Calculated properties

According to DFT-PBEsol, the (11-20) face of intermetallic K4CdBi2 [R-3m, #166] (12.2 Å thick film) has an ionization potential of 3.07 eV. Measurements on NaCl (Fm-3m) find an ionisation energy of 8.54 eV (photoelectric threshold). At the HSE06@PBE level, the (001) surface of rock-salt NaCl [Fm-3m] (11.2 Å film) shows an ionization potential of 7.73 eV.